Simulation summary

We ran PW91 on Ni substituting for Co in Heusler TiCo2Sn in Fm-3m (25% Ni) and found that its density of states N(E) averaged over approximately E_F ± 0.4 eV is 0.694 states/eV per atom, its net spin magnetisation per cell is 2.753 μ_B and its highest spin moment of any atom is 1.104 μ_B.
When Y-site Sc in hexagonal Laves phase YOs2 (Sc doping level: 25%) is calculated with LAK, the density of states N(E) averaged over approximately E_F ± 0.4 eV is 0.841 states/eV per atom.
We ran BLYP on palladium selenide (PdSe) in P6_3/mmc, No. 194 and found that its density of states N(E) averaged over approximately E_F ± 0.4 eV is 0.553 states/eV per atom.
When intermetallic Rh2Sn in Pnma, No. 62 is calculated with r²SCAN, the density of states N(E) averaged over approximately E_F ± 0.4 eV is 0.667 states/eV per atom.
When Sb-site S in magnesium silver antimonide (MgAgSb) in I-4m2, No. 119 (+1.2% biaxial strain in the (001) plane, 1/8 doping) is calculated with GGA-PBEsol, the density of states N(E) averaged over approximately E_F ± 0.4 eV is 0.184 states/eV per atom.
When a neutral Cr-on-Si antisite defect in A15 Cr3Si (simulation box of 32 atoms) is calculated with LAK, the density of states N(E) averaged over approximately E_F ± 0.4 eV is 0.701 states/eV per atom.
When PtAgCuIn in Pmmm is calculated with r²SCAN, the density of states N(E) averaged over approximately E_F ± 0.4 eV is 0.340 states/eV per atom.
We ran GGA-PBE on Ga-site Sn in intermetallic CaGa in Cmcm, No. 63 (Sn doping level: 12.5%) and found that its density of states N(E) averaged over approximately E_F ± 0.4 eV is 0.559 states/eV per atom.